formula & symmetry & case & functional & remark & result & measured \\
\hline
In2ScAlO6 & Cm & - & PET-OMat-S+D3(BJ) (machine-learned potential) & - & volume per atom 12 Å³/atom & - \\
orthorhombic InAu & Cmmm & at 1.5 GPa & PBE & - & volume per atom 21 Å³/atom & - \\
Sr3AsBi & Pm-3m & - & PBE & - & volume per atom 41 Å³/atom & - \\
cubic GaGe & F-43m & on the lattice of SnGe & PBEsol & - & electronic DOS in a window of about ±0.2 eV centered on the Fermi energy 0.721 states/eV per atom; ⟨v$_F$⟩ 6.220 10⁵ m/s; Hill shear modulus 7.55 GPa; E$_{Hill}$ 19.55 GPa; elastic constant C$_{11}$ 21.21 GPa; elastic constant C$_{12}$ 13.21 GPa & - \\
cubic PdFe & Pm-3m & - & PW91 & not the ground state & electronic DOS in a window of about ±0.2 eV centered on the Fermi energy 1.363 states/eV per atom; ⟨v$_F$⟩ 2.936 10⁵ m/s; spin polarisation of the electronic states near the Fermi level -83.17 %; largest atomic spin magnetic moment 3.029 μB & PdFe (P4/mmm): ordered moment 2.9 μB (for Fe, neutron diffraction) \\
rhombohedral GaScMg$_3$O$_6$ & R3m & - & PBEsol & - & harmonic average of the effective mass of holes over crystal directions 1.211 m0 & - \\
tetragonal ordered Sn$_{0.25}$Si$_{0.75}$ & P-4m2 & -1.5% biaxial strain in the (001) plane & PET-OMat-S (machine-learned potential) & without LO-TO splitting & highest phonon wavenumber at q = 0 (without LO–TO splitting) 456 cm⁻¹ & - \\
rhombohedral Bi$_2$AgCoY$_2$ & R3m & +2% biaxial strain in the (0001) plane & PBEsol & - & lattice parameter a 4.737 Å; unit-cell parameter c 22.35 Å; mass per unit volume 8.747 g/cm³; average nearest-neighbor distance ⟨d$_{NN}$⟩ 2.747 Å; minimum distance from Ag to its nearest neighbors 2.931 Å; distance from Ag to its farthest first-shell neighbor 2.963 Å & - \\